1. amorphous In-Zn mixed oxide with a molar In-to-Zn ratio of 5:1, Zn atom (bonded to 4 O at 1.91 to 2.05 Å), no defects, quench #6: HSE06 on r2SCAN geometries (remark: such values missed their lab check; a learned potential made the glass) ⁶⁷Zn NMR quadrupolar coupling parameter C_Q 24.0 MHz
2. AlTa2C (P63/mmc, hexagonal), nickel atom occupying a carbon lattice site: RPBE on r2SCAN geometries (remark: not checked against measurements) solution energy of Ni relative to bulk Ni and diamond 4.30 eV
3. wet-etch step in which H3PO4 in water breaks the In-As bond of the InAs cluster model InCl2(H2O)-AsH2, plus 3 explicit H2O, etchant conc. 1 M, route beginning with attachment of the incoming group to the metal: LC-ωPBE-D3(BJ)/SMD//B3LYP-D4 (remark: this method missed its lab check; includes the metal's uptake of water; the metal may hold too few waters) product-complex free energy at 25 °C, referenced to the free reactants -4.7 kJ mol⁻¹
4. gas-phase dissociative ionization e⁻ + Se(NH2)(NEt2) → Se(NH2)⁺ + NEt2 + 2 e⁻: PBE0-D3(BJ)//ωB97X-D3(BJ) (remark: not checked against measurements) thermochemical threshold at 0 K 10.42 eV
5. anatase TiO2, copper atom occupying a titanium lattice site, total spin moment of 2 μB in the -1 charge state and 1 μB in the -2 charge state: HISS configuration coordinate displacement ΔQ for the -1/-2 transition 2.33 amu^½ Å, maximum atomic displacement between charge states -1 and -2 0.30 Å
6. Ti30W45N25 (amorphous), formed by rapid cooling of the melt: PBEsol (remark: its elements have begun to separate, so it may depend on the cell's size; a learned potential made the glass) dens. 12.5 g/cm³
7. reaction Rh(C2H4)2(acac)* → Rh(C2H4)(acac)* + C2H4* on Rh(211) precovered with 11.2 H per nm², 1.78 nm² cell, acac: acetylacetonate: rev-vdW-DF2 (remark: DFT didn't follow the whole path) length of the breaking Rh-C bond in the transition state 2.13 Å, imaginary frequency of the transition state (magnitude, rigid slab) 112 cm-1, net adsorbate charge at the transition state from Bader analysis -0.05 e, E_ZPE(TS) − E_ZPE(IS) -0.04 eV
8. Si-N bond scission by aqueous HF in Si(OH)3-NHSiH3 (a model cluster for Si3N4), plus 4 explicit H2O, etchant conc. 1 M, proceeding associatively: r2SCAN-D4/SMD//B3LYP-D4 (remark: this method missed its lab check) Gibbs free energy of association of the separated reactants into the reactant complex at 25 °C 11.9 kJ mol⁻¹, Gibbs free energy change at 25 °C from the separated reactants to transition state 1 (Si-F bond-forming step) 43.8 kJ mol⁻¹, G_rel of the intermediate (adduct, 25 °C, separated reactants as reference) -11.0 kJ mol⁻¹, ΔG_TS2 relative to the free reactants (Si-N breaking, T = 25 °C) -1.7 kJ mol⁻¹, product-complex free energy at 25 °C, referenced to the free reactants -41.1 kJ mol⁻¹
9. GaSb (F-43m), interstitial Be at the Ga core of the 30° Shockley partial, Burgers vector 1/6⟨112⟩, line along ⟨110⟩, glide plane (111), core structure: glide set, with its core atoms paired along the line, one defect per 17.3 Å of line: HSE06 on r2SCAN geometries (remark: not checked against measurements; an electronic state is unsure) thermodynamically stable defect charge state at the core, midgap Fermi level 0.00 e, ground-state charge of the defect in bulk material away from the dislocation, EF at the middle of the band gap 0.00 e, charge transition level ε(+2/0) at the dislocation core, relative to the bulk VBM 0.25 eV
10. a Si dangling bond (backed by three Si) near the interface of SiO2 on Si(001) (model 3), 0.8 Å into the Si from interface 2, total charge 0, reaction: Si• + NH3 → Si-NH2 + H: LC-ωPBE (remark: one path at one site in one model; the bonds that change differ from those named; the released atom ends up bonded, not free; the products have a lower arrangement; not checked against measurements) ΔEFS vs. DB⁰ + NH3(g) 0.87 eV
11. Ge_i in amorphous Ru46W28N26, largest-void insertion with ionic relaxation, mean of the per-site values: PBEsol on r2SCAN geometries (remark: the same calculation in r2SCAN missed its lab check; a learned potential made the glass; other atoms move most in some hops; single hops understate the barrier to diffusion) minimum single-hop barrier 1.40 eV
12. 3C-SiC (F-43m) with Tl on 1.56% of the C sites (7.6×10²⁰ cm⁻³), periodic array of neutral dopants, at the undoped r2SCAN lattice, no spin-orbit coupling: r²SCAN (remark: not checked against measurements; its carriers are neither clearly free nor bound) computed band-centre energy of the second-lowest majority-spin gap-state band, referenced to the VBM 1.52 eV, computed bottom of the second-lowest in-gap impurity band in the majority-spin channel, referenced to the valence band maximum 1.34 eV, computed top edge of the second-lowest spin-majority impurity band in the band gap relative to the valence band maximum 1.71 eV, occupation fraction of the 2nd-lowest majority-spin gap-state band 100 %, second-lowest majority-spin in-gap impurity-band weight on Tl 30 %, proportion of the second-lowest in-gap impurity band localised on the neighbours of Tl (majority spin) 24 %
13. α-quartz SiO2, complex of a gallium atom occupying a silicon lattice site and a zirconium atom occupying a silicon lattice site, total spin moment of 1 μB in the 0 charge state and 0 μB in the -1 charge state: DD-r2SCAN (remark: the pair isn't bound at some charges) configuration coordinate displacement ΔQ for the 0/-1 transition 4.24 amu^½ Å, maximum atomic displacement between charge states 0 and -1 0.38 Å
14. normal Al-O bond close to the 4H-SiC(0001)/Al2O3 interface, 1.3 Å into the amorphous Al2O3 from interface 1, the Si face, (0001), of 4H-SiC against Al2O3, total charge 0, reaction: Al-O + H2O → Al-OH + H-O: r²SCAN (remark: one path at one site in one model; an end point may not be fully relaxed; not checked against measurements) initial-state energy relative to the isolated neutral site and gas-phase H2O -0.40 eV, energy of the final state with respect to the neutral site plus free H2O 0.61 eV
15. non-crystalline In2O3, reaction In-O + H2 → In-H + H-O of one molecule with one In-O bond, one typical reaction site, bond length 2.23 Å, first shell of the attacked In: 6 O, of the leaving O: 4 In at 101°, 103° and 114° to the bond: r2SCAN+rVV10 (remark: barely checked against measurements; a learned potential made the glass; other bonds change too; probably about 0.2 eV too low, to judge by coupled cluster on molecules; the search is unsure in glasses with a metal; reducing the cations instead may be far more favourable) activation barrier ΔE‡ referenced to the molecule's most stable precursor state at the bond 0.57 eV
16. dissociation of adsorbed CH3N(C)CH2C(CH3)O into adsorbed CH3N(C)CH2C(CH2)O and H on Ni(111): RPBE//rev-vdW-DF2 (remark: not checked against measurements) ΔEr (each adsorbed species calculated separately) -0.21 eV
17. a-Si3N4 (NH2 areal density = 4.3 nm⁻², NH areal density = 4.3 nm⁻²), etch step (*N)2Si(OH)2 + H2O(g) + H2O(g) → (*N)Si(OH)3 + *NH + H2O(g) (H2O breaking the Si-N back bond, with a second H2O as the proton's relay; once the site has reacted with 1 H2O), 1.16 nm² slab cell, reaction at the Si with starting bonds of 1.65 and 1.66 Å to O and 1.74 and 1.74 Å to N, of which the 1.74 Å one is cleaved: RPBE//r2SCAN+rVV10 (remark: not checked against measurements; its edge-sharing tetrahedra may be unusually reactive; one patch of a glass that a learned potential made; one site of one small amorphous model; the surface is metastable, as it has a lower form) E_rxn (non-interacting products minus non-interacting reactants) 0.15 eV, relative energy of the adsorbed product state (separated reactants = 0) 0.13 eV
18. amorphous In-Ga mixed oxide with a molar In-to-Ga ratio of 2:1, Ga atom (bonded to 5 O; 3.88 Å from the defect) at an O vacancy holding one H (charge -1; as H on metal; the missing O was bonded to 1 In and 2 Ga; nearest metals In at 1.5 Å, Ga at 2.1 Å, Ga at 2.1 Å, In at 3.2 Å and Ga at 3.4 Å): r²SCAN (remark: not checked against measurements; a learned potential made the glass; the structure isn't a minimum in HSE06; it may ionize in a larger cell; metals trap two of the electrons, and in HSE06 such forms are almost never as stable as charge +1; without the cell's charged background, about 0.2 eV higher per unit of positive charge; with the core hole its sign may differ) initial-state Ga 1s binding energy relative to the average for gallium in the defect-free film -0.02 eV, initial-state contribution to the Ga 1s binding energy shift, referenced to the same atom with no defect present -0.10 eV
19. m-HfO2, complex of a lanthanum atom occupying a hafnium lattice site and hydrogen in an interstitial position, most stable configuration of each charge state: DD-r2SCAN (remark: not checked against measurements) charge-state +1 relaxation volume, Fermi level pinned to the valence band edge 12.7 Å3, trace of the relaxation volume tensor for q = +1, EF at the CBM 13.9 Å3
20. second intermediate (Int2) for OH⁻ attack on Ge(SiH3)(OH)2-SiH3 (a cluster representing SiGe) leading to Ge–Si bond rupture in water, no further explicit waters, etchant at 1 mol/L, associative path; at this point: with the bond broken and a new group on the center: ωB97M-V/SMD//B3LYP-D4 charge of the central Ge in Knizia's intrinsic atomic orbital scheme 1.32 e, partial charge on the leaving silicon from intrinsic atomic orbital analysis -0.29 e
21. the aqueous conversion of [HfCl3(H2O)4]⁺ (pentagonal bipyramidal, singlet) to [HfCl3(H2O)3]⁺ (octahedral, singlet), balanced by liquid water: LC-ωPBE-D3(BJ)/SMD//B3LYP-D4 with no outer waters (remark: not checked against measurements) standard Gibbs free energy change at 25 °C 3.5 kJ mol⁻¹
22. gaseous V(NCO)4, name: tetrakis(isocyanato)vanadium: ωB97X-D3(BJ) zero-point vibrational energy (ZPVE) 1.460 eV
23. gaseous [MgBr2]2, name: magnesium dibromide dimer: binary-encounter-Bethe (BEB) theory on G0W0 levels//ωB97X-D3(BJ) (remark: not checked against measurements) electron-impact ionisation rate coefficient for Maxwellian electrons at kT = 2 eV 6.8e-16 m³/s, electron-impact ionisation rate coefficient for Maxwellian electrons at kT = 3 eV 5.8e-15 m³/s, electron-impact ionisation rate coefficient for Maxwellian electrons at kT = 5 eV 3.7e-14 m³/s, electron-impact ionisation rate coefficient for Maxwellian electrons at kT = 10 eV 1.8e-13 m³/s
24. bare Cu(111), O atom (bonded to C; O-C 1.14 Å) of intact adsorbed Ni(CO)4, coverage 1.14 per nm²: r2SCAN on r2SCAN+rVV10 geometries (remark: a charge-transfer final state, so the main line may lie higher) q_Bader(O) with the core hole (hole charge included) -0.71 e, increase in the adsorbate's Bader electron population with the core hole (an overestimate of the charge transfer) 0.96
25. subsurface interstitial O under the Si/Ti-terminated Ti5Si3(0001) surface, the most weakly bound atom of an adsorbed layer of 10.4 O atoms/nm² (5 per cell), with the others left on the surface, most stable site up to 2.15 Å deep: BEEF-vdW on rescaled rev-vdW-DF2 geometries (remark: the same calculation in rev-vdW-DF2 missed its lab check on pure metals; reference state: metastable, as a structure with one of the layer's atoms under the surface lies lower) energy with respect to surface-adsorbed O -1.66 eV
26. cubic Y2O3 (Ia-3, cubic), complex of an aluminum atom occupying an yttrium lattice site and a silicon atom occupying an yttrium lattice site, charge state 0, total spin 1/2, Y sites with CN = 6 (avg. Y–O 2.28 Å) and CN = 6 (avg. 2.28 Å), point group ≈ C1: HSE06 (remark: this charge is never the stable one) total spin-up minus spin-down population of the Al atoms 0.00 electrons, total spin-up minus spin-down population of the O atoms 0.38 electrons, total spin-up minus spin-down population of the Si atoms 0.01 electrons, total spin-up minus spin-down population of the Y atoms 0.62 electrons
27. amorphous Al2SiO5, reaction Al-O + HCl → Al-Cl + H-O of one molecule with one Al-O bond, lowest found in a search over such bonds: r2SCAN+rVV10 (remark: this method missed its lab check on reaction energies; a learned potential made the glass; the search is unsure in glasses with a metal; the attacked bond doesn't fully break) E(product) − E(empty glass) − E(free molecule) -1.19 eV
28. amorphous In-Zn mixed oxide with a molar In-to-Zn ratio of 2:1, O atom (neighbours In at 2.04 Å (which has 4 O), In at 2.11 Å (6 O), In at 2.20 Å (5 O); 2.5 Å from the defect) at interstitial H (charge -1; as H on metal; nearest metals In at 1.8 Å, In at 1.8 Å, In at 3.2 Å, In at 3.5 Å and In at 3.6 Å): r²SCAN (remark: not checked against measurements; a learned potential made the glass; usually not the lowest form at this charge; includes a lasting rearrangement of the glass; without the cell's charged background, about 0.2 eV higher per unit of positive charge; with the core hole its sign may differ) initial-state O 1s binding energy relative to the average for oxygen in the defect-free film -0.46 eV, initial-state contribution to the O 1s binding energy shift, referenced to the same atom with no defect present -0.50 eV
29. SiCl2CH3(a) → SiClCH3(a) + Cl(a) on CoSi2(110)-Co/Si: rev-vdW-DF2 (remark: this method missed its lab check) reaction barrier measured from the adsorbed reactant 0.20 eV
30. the reaction MoOCl4* + Si* → MoOCl3* + SiCl* on Si-terminated tetragonal MoSi2(112) precovered with 16.9 Si per nm², 1.24 nm² cell: RPBE//rev-vdW-DF2 (remark: the surface itself rearranges; the layer rearranges into a lower form than its reference; the layer has a lower arrangement that the search missed; the barrier may be too high, as the path starts above the reactants' lowest state; the barrier may be too low, as DFT didn't follow the whole path; DFT didn't follow the whole path) activation barrier with respect to the separately adsorbed reactants 0.98 eV
31. NbH3F2 + BH3 → NbH4F + BH2F (gas-phase ligand exchange): CCSD(T)//ωB97X-D3(BJ) (remark: not checked against measurements) ΔrH(298 K) 84.8 kJ mol⁻¹
32. 2H-phase WSe2 (P63/mmc) with 1% P-for-Se substitution (dopant concentration 3.2×10²⁰ cm⁻³), layered bulk, neutral dopants in a periodic supercell, undoped r2SCAN+rVV10 lattice parameters, without SOC: TASK on r2SCAN+rVV10 geometries (remark: not checked against measurements) free-hole-to-acceptor ratio p/NA 1